First-principles data

GGA-PBEsol run on Mg4TeS3 (Pm-3m) finished: B_0 = 68 GPa
r²SCAN run on Bi2AlGa (P1), P-on-Bi substitution (site 6 of 6), 1 out of 12 finished: ΔE_sub = -0.78 eV